According to r²SCAN shifted to the HSE06 gap, TlPuVO6 (C2) has a refractive index extrapolated to infinite wavelength of 2.00, a high-frequency dielectric constant of 4.00, an optical constant n at 589 nm of 2.08, a birefringence Δn at long wavelengths of 0.185, a Δn at 589 nm of 0.178 and an E_onset (direct absorption, α = 1/μm) of 2.81 eV.

According to r2SCAN, Dy2SnS5 (Pbam) has a stiffness matrix element C44 of 58.1 GPa, a stiffness matrix element C55 of 43.1 GPa and a stiffness matrix element C66 of 47.0 GPa.

At the r2SCAN level, BaAu4Ge2 (C2/m) shows a Ge 4p electron count per atom (filled states) of 3.2 and an occupied Ge 4p band centre relative to EF of -3.28 eV.

According to r2SCAN, SrRhPtGa2 (I-4m2) (remark: metallic, and in good metals electrons carry most of the heat) has a B/G of 1.84, a longitudinal speed of sound of 4.09 km s⁻¹, a shear-wave speed cs of 2.30 km s⁻¹, a mean acoustic wave velocity of 2.56 km s⁻¹, a TD of 284 K and a minimum phonon thermal conductivity of 0.67 W m-1 K-1.